Within VASP (PBEsol with hybrid band edges), WS2 with As impurities at 10^18 cm⁻³, grown at 600 °C under conditions corresponding to 0.1 on a scale from anion-poor (0) to anion-rich (1) (remark: an upper limit) is found to have a log10 of the compensating charge concentration in cm⁻³ of 12.